Simulation summary

crystal & space group & case & method & cell volume per atom [Å³ per atom] \\
\hline
W$_{3}$MoGeSi$_{7}$ & Imm2 & -1.2% biaxial strain in the (001) plane & GGA-PBEsol & 13.3 \\
Ga$_{3}$AsSb$_{2}$ & I$\bar{4}$m2 & - & GGA-PBEsol & 26.6 \\